First-principles data

Task: estimate the rev-vdW-DF2 result for solid Cr(C5H4Me)2 (molecular crystal, space group P21/c, 4 formula units per primitive cell) (remark: this method missed its lab check on differences between like compounds).
Answer: ΔE_ZPE (gas minus crystal) -3.5 kJ/mol

Q: What does rev-vdW-DF2 give for solid Cu(C14H28N3OS)2 (C14H28N3OS has SMILES CC(C)N(C(=O)N=C([S-])N(C(C)C)C(C)C)C(C)C) (molecular crystal, space group P-1, 1 formula unit per primitive cell) (remark: this method missed its lab check on differences between like compounds)?
A: The ΔE_ZPE (gas minus crystal) is -3.6 kJ/mol.

Q: What does rev-vdW-DF2 give for solid C4ClF10Sb (SMILES FC(F)(F)[C](F)(F)[Sb]([Cl])[C](F)(F)C(F)(F)F) (molecular crystal, space group P21/c, 4 formula units per primitive cell) (remark: this method missed its lab check on differences between like compounds; the crystal's bond lengths may be wrong, to judge by measurements)?
A: The ΔE_ZPE (gas minus crystal) is -2.1 kJ/mol.